{"compound": "SnPtS₄", "space_group": "P-3m1", "method": "PBE0", "calculated largest energy gap near the Fermi level [eV]": 2.284, "calculated energy of the lowest unoccupied state relative to the highest occupied state [eV]": 2.284}
{"compound": "MgZn₃S₂Se₂", "space_group": "P3m1", "system": "In_Zn defect (next to 4 Se), 1 in every 12 substituted", "method": "PBEsol", "substitution energy [eV]": 1.54}